formula & symmetry & case & functional & remark & result \\
\hline
trigonal Si$_3$C$_2$Sn & P3m1 & B-for-C substitution ($\mathrm{B_{C}}$) (site 2 of 4), 1-in-12 replacement & DFT-r2SCAN & - & mean density of states in a window of roughly ±0.4 eV centred on E$_F$ 0.053 states/eV per atom \\
cubic Fe$_7$InN$_2$ & Fm-3m & - & DFT-PBEsol & - & total magnetic moment per atom 1.28 μB/atom \\
tetragonal Ni$_4$Al & I4/m & (001) face, slab thickness = 5.3 Å & DFT-PBEsol & - & theoretical band gap 0.00 eV \\
tetragonal Sr$_4$CaO$_5$ & I4/m & (110) face, slab thickness = 11.3 Å & DFT-PBEsol & - & theoretical smallest valence-to-conduction band gap at the same k-point 2.384 eV \\
KNa2VO4 & I-42m & (100) surface, 8.6 Å film & DFT-HSE06 & - & theoretical smallest valence-to-conduction band gap at the same k-point 4.849 eV \\
rhombohedral MgY$_3$Zn$_4$ & R-3m & - & DFT-HSE06 & - & mean density of states in a window of roughly ±0.4 eV centred on E$_F$ 0.483 states/eV per atom \\
monoclinic Y$_3$Zn$_2$Si$_4$ & C2/m & neutral Y antisite on the Zn site ($\mathrm{Y_{Zn}}$), 27-atom cell, chemical potentials of the pure elements & vdW-DF & doubtful: it includes the strain energy of another functional's geometry & formation energy E$_f$ 3.25 eV \\
MnAs2F12 & P-1 & sheet, 2 layers & DFT-HSE06 & - & largest on-site spin moment 4.480 μ_B \\
tetragonal CdZn$_2$STe$_2$ & I-4m2 & neutral Te vacancy ($\mathrm{V_{Te}}$), 30-atom host supercell & DFT-HSE06 & - & theoretical largest energy gap near the Fermi level 1.951 eV; theoretical energy of the lowest unoccupied state relative to the highest occupied state 1.951 eV \\
rhombohedral CoPt$_3$ & R-3m & (11-20) face, slab thickness = 8.2 Å & DFT-HSE06 & - & total magnetic moment per atom 0.92 μB/atom \\
orthorhombic BaCaMg$_2$Bi$_4$ & Imma & - & DFT-r2SCAN & - & average distance from Ca to its 12 nearest neighbors 3.765 Å \\
rhombohedral Ga$_7$P$_3$As$_4$ & R3m & neutral As antisite on the Ga site ($\mathrm{As_{Ga}}$) (site 1 of 7), 42-atom host supercell & DFT-HSE06 & - & theoretical largest energy gap near the Fermi level 0.724 eV; theoretical energy of the lowest unoccupied state relative to the highest occupied state 0.724 eV \\
monoclinic In$_4$Ga$_2$P$_5$As & Cm & neutral P vacancy ($\mathrm{V_{P}}$) (site 3 of 5), 36-atom cell, chemical potentials of the pure elements & DFT-HSE06 & doubtful: it includes the strain energy of another functional's geometry & formation energy E$_f$ 2.70 eV \\
monoclinic LiAuP$_2$ & C2/m & Sb-for-P substitution ($\mathrm{Sb_{P}}$), 8.33% Sb substitution & OFR2 & - & theoretical largest energy gap near the Fermi level 0.315 eV; theoretical energy of the lowest unoccupied state relative to the highest occupied state 0.315 eV \\
rhombohedral LaCr$_4$Se$_8$ & R-3m & neutral H interstitial ($\mathrm{H_{i}}$), 26-atom host supercell & PBEsol+DMFT & - & max. long-lived d moment (PM state) 3.128 μ_B; maximum instantaneous local moment of a d shell 3.361 μ_B \\
SrCa3Rh & P-1 & (001) surface, 21.1 Å film & SCAN+rVV10 & - & mean density of states in a window of roughly ±0.2 eV centred on E$_F$ 0.640 states/eV per atom \\
PuReB2 & Pnma & neutral B vacancy, 32-atom cell & DFT-PBEsol & - & maximum change in position of a host atom 0.212 Å \\
monoclinic In$_2$Ga$_3$P$_4$As & Cm & - & DFT-r2SCAN & - & theoretical largest energy gap near the Fermi level 1.252 eV; theoretical energy of the lowest unoccupied state relative to the highest occupied state 1.252 eV \\
Co-åkermanite (Ca$_2$CoSi$_2$O$_7$) & - & Na-for-Ca substitution ($\mathrm{Na_{Ca}}$), 1-in-8 replacement & r2SCAN+rVV10 & - & total magnetization of the cell 13 μ_B; largest on-site spin moment 2.657 μ_B \\
tetragonal NiAl$_2$B$_2$ & P4/mbm & - & DFT-HSE06 & - & mean density of states in a window of roughly ±0.4 eV centred on E$_F$ 0.204 states/eV per atom \\
Ba2Pb & Pnma & (001) surface, 21.2 Å film & PET-OMat-S (machine-learned potential) & - & surface formation energy 0.51 J/m2 \\
hexagonal Nb$_4$AlC$_2$P & P-6m2 & Ge-for-Al substitution ($\mathrm{Ge_{Al}}$), 1-in-4 replacement & rMS-RPBEl & doubtful: it includes the strain energy of another functional's geometry & substitution energy -0.03 eV \\
monoclinic CaMnF$_6$ & C2/m & (010) face, slab thickness = 5.7 Å & r2SCAN+rVV10 & doubtful: the result may have an error that comes from the set-up or the analysis & largest on-site spin moment 2.488 μ_B \\
tetragonal TaPt & P4/mmm & (101) face, slab thickness = 9.2 Å & r2SCAN+SOC & - & mean density of states in a window of roughly ±0.2 eV centred on E$_F$ 0.739 states/eV per atom \\